An O atom (bonded to 1 In and 2 Zn; to 1 In, 1 Ga and 2 Zn without the defect; 3.12 Å from the defect) at an O vacancy (charge 0; the missing O was bonded to 1 In, 2 Ga and 1 Zn; nearest metals Zn at 1.7 Å, Ga at 1.8 Å, Ga at 1.9 Å, In at 2.5 Å and Zn at 3.7 Å) in amorphous InGaZnO$_4$ with a low mass density of 5.24 g cm⁻³ was studied in HSE06 on r2SCAN geometries (remark: such values missed their lab check; a learned potential made the glass), where its ¹⁷O quadrupolar coupling constant C_Q equals 5.13 MHz.